First-principles data

Task: estimate the PBEsol (partly with r2SCAN force constants) + T-matrix and Boltzmann transport result for a Cl-for-C substitution in 4H-SiC (4H structure, h site of the C sublattice, defect charge -1, 1 × 10^20 defects per cm³, scattering by free carriers omitted) (remark: the same calculation in r2SCAN missed its lab check on dopants that give free carriers; the defect's scattering is probably a little low; from a small supercell, whose images affect the defect strongly).
Answer: mean phonon scattering rate at 2 THz due solely to defect-induced IFC changes 0.23 ns⁻¹, mean phonon scattering rate at 3 THz due solely to defect-induced IFC changes 1.6 ns⁻¹, mean phonon scattering rate at 4 THz due solely to defect-induced IFC changes 7.8 ns⁻¹, mean phonon scattering rate at 6 THz due solely to defect-induced IFC changes 120 ns⁻¹, mean phonon scattering rate at 8 THz due solely to defect-induced IFC changes 160 ns⁻¹ and mean phonon scattering rate at 12 THz due solely to defect-induced IFC changes 130 ns⁻¹

Q: What does PBEsol (partly with r2SCAN force constants) + T-matrix and Boltzmann transport give for a Pb-for-Ga substitution in beta-Ga2O3 (1×10²⁰ defects per cm³ on octahedral gallium sites, each of charge +1, ignoring scattering by free electrons and holes) (remark: the same calculation in r2SCAN missed its lab check on dopants that give free carriers; the defect's scattering is probably a little low)?
A: The mean phonon scattering rate at 1.5 THz due solely to defect-induced IFC changes is 0.88 ns⁻¹, the mean phonon scattering rate at 2 THz due solely to defect-induced IFC changes is 4.1 ns⁻¹, the mean phonon scattering rate at 3 THz due solely to defect-induced IFC changes is 36 ns⁻¹, the mean phonon scattering rate at 4 THz due solely to defect-induced IFC changes is 40 ns⁻¹ and the mean phonon scattering rate at 6 THz due solely to defect-induced IFC changes is 45 ns⁻¹.